r2SCAN+rVV10 predicts that Cu cluster with 4 atoms on W(110) (prior to any reaction with the substrate) (remark: this method missed its lab check) has an energy of the heaped or upright form less the flat-lying form of 1.35 eV.

DFT (r2SCAN) gives an As$_{\mathrm{O}}$ center in zincite (ZnO) (minimum-energy configuration at every charge state) (remark: not checked against measurements) a lowest diagonal component of the elastic dipole tensor in its principal axes, for charge state -1 and a Fermi level at the valence band edge (positive if it swells the crystal) of 14.0 eV, an intermediate principal value of the force dipole tensor (elastic dipole, positive for dilation of the crystal) in the -1 charge state, E$_{F}$ at the valence band top of 14.0 eV and a largest principal value of the elastic dipole tensor in charge state -1 with the Fermi level at the VBM (positive for lattice expansion) of 14.6 eV.

DFT (r2SCAN) predicts that Mo vacancy in Mo [Im-3m] (in a larger cell of 250 sites) (remark: this method missed its lab check on diffusion in compounds, but not in pure metals) has a defect formation energy of 3.08 eV.

LAK ΔSCF on r2SCAN geometries gives an O atom (of a hydroxyl; neighbours Ga at 1.93 Å (which has 4 O), Zn at 2.00 Å (4 O), Ga at 2.29 Å (5 O); H at 0.968 Å; 0.97 Å from the defect) at interstitial H (charge +1; as a hydroxyl; nearest metals Ga at 2.5 Å, Zn at 2.5 Å, Ga at 2.7 Å, Ga at 3.4 Å and In at 3.4 Å) in amorphous phase of InGaZnO$_{4}$ (270 K/ps quench) (remark: a learned potential made the glass; without the cell's charged background, about 0.2 eV higher per unit of positive charge) an E$_{B}$(O 1s) − ⟨E$_{B}$(O 1s, defect-free film)⟩ of 2.58 eV.